Simulation summary

- hcp magnesium metal, neutral N interstitial (N<sub>i</sub>), 36-atom supercell: PBE density of states within about 0.4 eV of the Fermi level 0.398 states/eV per atom
- CsK3I2Br2 (I4/mmm): MS2 (remark: doubtful) hole mass (harmonic mean over directions) 1.193 m_e
- Al2AsSb (R3m), (11-20) surface, 10.6 Å film: PBE mean distance to the nearest neighbour 2.522 Å, distance between the film's outermost nuclei 9.297 Å, shortest distance between two atoms 2.447 Å
- NbNi2Al (Fm-3m), Mn substituting for Nb, 1 in 8: PBEsol density of states within about 0.4 eV of the Fermi level 0.720 states/eV per atom, spin polarisation near the Fermi level 0.73 %, net spin moment of the cell 3.055 μB, largest spin moment on one atom 3.389 μB